formula, space group, theory, result
Cs₂Pu(PO₄)₂, P-3m1, r2SCAN shifted to the HSE06 gap, onset of direct absorption at 1 per μm 3.95 eV; computed onset above band gap 0.74 eV; onset of direct absorption at 10 per μm 4.00 eV; direct absorption at 589 nm 0.00 per μm; efficiency of an ideal solar cell 0.5 μm thick by direct absorption 0.3 %
TbHoO2(OH)2, Pm, r2SCAN, distance to the next valence band 0.38 eV
Sr₈P₅H, I-4, r2SCAN, r2SCAN gap without the coupling 1.83 eV
LiMgPdF₆, P4₂nm, r2SCAN, other spins edge below the valence band top 1.12 eV; other spins edge above the conduction band bottom 0.56 eV
Al₂AsSe₄, P4/nnc, r2SCAN+rVV10, bulk modulus 30 GPa
ScMgSb, P4/nmm, r2SCAN, nearest neighbours (Mg–Sb) 2.87 Å; nearest neighbours (Sc–Sb) 2.99 Å
AgCu₂ThCl₈, P-1, r2SCAN+rVV10, electron mass (at 9° from b) 7.8 m_e; electron mass (at 16° from [101]) 17 m_e
Ir₂FeGa, Fm-3m, r2SCAN, interband ε2 (0.5 eV) 8.1; interband ε2 (0.75 eV) 13; interband ε2 (1 eV) 17; interband ε2 (1.25 eV) 17; interband ε2 (1.5 eV) 17; interband ε2 (2 eV) 24